First-principles data

atomic N adsorbed on hydroxylated rutile SnO2(110), with 4.7 terminal OH and 4.7 bridging OH per nm², coverage 0.78 per nm² by r²SCAN+rVV10 (remark: the gap nearly closes, so it's sensitive to the cell and method; a lower structure may have been missed; at best metastable, as a reacted form is lower in r2SCAN+rVV10; a bond of the surface opens) -> adsorbate net charge from Bader analysis -0.01 e, shift in the local vacuum level above the surface upon adsorption -0.84 eV, absolute Hirshfeld spin moment of the adsorbate 1.29 μB
antipolar Pbca polymorph of ZrO2 with silicon on 12.5% of the metal sites (each cation plane normal to the polar phase's b axis filled before the adjacent one is started), stress-free, Zr28Si4O64 cell by r²SCAN+rVV10 -> cell volume normalised by the number of cation sites 33.03 Å³
InMg3 [P63/mmc, No. 194], r2SCAN structure by HSE06 + Boltzmann transport with a constant mean free path (remark: the same calculation in r2SCAN missed its lab check; the mean Hall coefficient's sign depends on the scattering that is assumed) -> effective carrier density derived from the magnitude of the averaged Hall coefficient at 295 K 3.54 ×10²² cm⁻³, carrier Hall mobility normalised to a mean free path of 1 nm at 295 K 1.70 cm²/(V s)
hydroxylated m-ZrO2(-111), bridging OH coverage 4.5 nm⁻², tetrakis(dimethylamido)zirconium adsorbed on a full inhibitor layer of bis(dimethylamino)dimethylsilane (bound by SiMe2(NMe2)2 + H* → SiC4H12N* + C2H7N; 2.3 per nm²), less one molecule per cell,, 1.33 nm² cell, gas at 10 Pa by transition-state theory on HSE06-D3(BJ)//r²SCAN+rVV10 (remark: not checked against measurements; with estimated vibrations) -> log10 of the equilibrium fractional coverage by the intact molecule at 250 °C, ignoring reactions -1.0
borophosphosilicate glass with three B and two P to 14 Si (modelled as Si28B6P4O75), one Kr atom, at one cell's bottleneck, in a ring of 7 Si, 1 B and 8 O atoms, centred 1.66 Å from the nearest atom of the undisturbed glass, closest contact Kr to B 2.58 Å, at the transition state by r²SCAN+rVV10 (remark: the glass is a bond-switching model) -> Kr Bader charge 0.03 e, largest shift in position of a host atom 1.19 Å, host strain energy 1.51 eV
CH3O(ads) on Al3Ta(110) with Al termination by rev-vdW-DF2 (remark: this method missed its lab check) -> formation energy referenced to gas-phase CH4, H2O and H2 -0.44 eV
OH-terminated 4H-SiC(0001) (one OH per surface Si atom), MoO2Cl2 adsorbed, 0.98 nm² cell by rev-vdW-DF2//r²SCAN+rVV10 (remark: not checked against measurements; on the hexagonally stacked one of this polytype's two terraces) -> ΔE_ads for the molecularly adsorbed state (negative = stable) -0.33 eV
vacancy-compensated Co-doped ZrO2 in the antipolar Pbca structure, 6.25% Co on cation sites, 3.12% V_O on O sites, stress-free, one quasi-random Zr30Co2O62 cell by r²SCAN+rVV10 (remark: not checked against measurements) -> calculated bandgap energy (counting any defect levels) 2.0 eV
zirconium nitride [Fm-3m, No. 225], freestanding (111) thin film (t = 0.66 nm), 5 atomic layers, both faces Zr-terminated by r2SCAN (remark: magnetic here, unlike the bulk, perhaps spuriously) -> g(E_F), electronic density of states per atom at the Fermi level 0.646 states/(eV atom)
hydroxylated α-cristobalite SiO2(101) (single silanols, 4.9 OH/nm²), band of the Si-O stretch of OH bonded to Si (mixed with the bend of OH bonded to Si; motion of the slab's own bonds; 3 modes per cell) at the reacting site before the step O-H* + Mo(NtBu)2(NMe2)2 → O-Mo(NtBu)2(NMe2)* + HNMe2, 1.6 nm² cell by rev-vdW-DF2 -> mean internuclear distance r of the bonds taking part in the stretch 1.645 Å
hexagonal gallium nitride, B-Ga pair (B(Ga)–Ga(i)), charge +1, atom: B with 1 N at 1.27 Å and 4 Ga at 1.93 to 2.46 Å, part of the defect by r2SCAN -> ground-state q_Bader(B) 0.89 e
amorphous In-Ga-Zn oxide (In:Ga:Zn = 1:3:2), In atom (neighbours O at 2.09, 2.10, 2.12, 2.20 and 2.33 Å; nearest metal Zn at 2.90 Å; 4.74 Å from the defect) at an O vacancy (charge +1; the missing O was bonded to 2 Ga and 1 Zn; nearest metals Ga at 1.6 Å, Zn at 1.9 Å, Ga at 2.5 Å, Ga at 3.0 Å and In at 3.5 Å) by HSE06 on r²SCAN geometries (remark: a learned potential made the glass; it may ionize in a larger cell; this form is never the stable one in HSE06) -> s-orbital spin population in the atom's PAW sphere 0.012 electrons, p-orbital spin population in the atom's PAW sphere 0.004 electrons, on-site d spin population (PAW sphere) 0.001 electrons
gaseous Sb(OMe)⁻, doublet, anion of: methoxoantimony by ωB97X-D3(BJ) -> Hirshfeld charge on Sb -0.57 e, Hirshfeld charge of the OMe group -0.43 e, Hirshfeld spin population ρ_spin(Sb) 0.92, Hirshfeld spin pop. on OMe 0.09
InP (F-43m) with Si on 3.12% of the P sites (6.1×10²⁰ cm⁻³), periodic array of neutral dopants, at the undoped r2SCAN+rVV10 lattice, no spin-orbit coupling by HSE06 on r²SCAN geometries (remark: not checked against measurements) -> Fermi level depth below the valence band maximum (undoped host, rigid-band approximation, same hole concentration) 0.182 eV, density of states at the Fermi energy for a rigid-band model of the pristine host with equal hole density 5.1e+21 per eV per cm³
single Pt atom adsorbed on Pt(110) by transition-state theory on r²SCAN+rVV10 with PBEsol's prefactor (remark: this method missed its lab check on barriers; the slab's magnetism may be an artefact; the prefactor is assumed, and may be tenfold off) -> rate per path of the adatom exchange mechanism with a surface-layer atom at 25 °C 0.092 s⁻¹, rate per path of the adatom exchange mechanism with a surface-layer atom at 100 °C 45 s⁻¹, rate per path of the adatom exchange mechanism with a surface-layer atom at 250 °C 52000 s⁻¹, rate per path of the adatom exchange mechanism with a surface-layer atom at 400 °C 2.6e+06 s⁻¹
Si(100)-(2×1), with one H on each dimer atom versus methylated amorphous SiO2 (a model of SiOCH), with 2.8 Si-CH3 and 1.4 OH per nm², initial uptake of tricarbonyl(2,3-dimethylbutadiene)ruthenium with no inhibitor, precursor at 10 Pa by transition-state theory on ωB97M-V//r²SCAN+rVV10 (no better than guessing on published processes) (remark: r2SCAN+rVV10 missed its lab check on sticking probabilities; first steps on ideal surfaces, not a film's selectivity; one patch of a glass that a learned potential made; the limits are for a further step that takes 1 s or no time; the slab may have a lower form; this approach missed its lab check on selectivity; uptake on SiOCH may be too low) -> lower limit of the log10 uptake rate ratio (H-terminated Si/SiOCH) at 250 °C -1.5, lower limit of the log10 uptake rate ratio (H-terminated Si/SiOCH) at 350 °C -0.9, upper-bound log10 relative uptake rate on H-passivated Si with respect to SiOCH at 250 °C 0.1, upper-bound log10 relative uptake rate on H-passivated Si with respect to SiOCH at 350 °C 1.9